Calculated properties

Sn<sub>3</sub>V<sub>2</sub>O<sub>8</sub>, two-dimensional crystal, +1.2% biaxial strain in its plane; revPBE; hole eff. mass (directional harmonic avg.) 1.586 m₀; elastic strain energy 0.484 meV per atom; mean in-plane stress (σ<sub>xx</sub> + σ<sub>yy</sub>)/2 (negative in compression) 0.255 N/m
monoclinic Ge<sub>2</sub>BiSbTe<sub>5</sub> (Cm); DFT (PBEsol); ΔE<sub>f</sub> -0.08 eV atom⁻¹
trigonal Hg<sub>2</sub>SSe (P3m1), +2.4% biaxial strain in the (0001) plane; DFT (PBEsol); mean atomic volume 28.0 Å3/atom
tetragonal ZrAlC<sub>2</sub> (P4/mmm); DFT (PBEsol); mean atomic volume 11.5 Å3/atom